Calculated properties

## Sc<sub>2</sub>ZrTi<sub>2</sub>C<sub>4</sub> [C2/m, no. 12]
r2SCAN results
E<sub>form</sub>: -0.81 eV per atom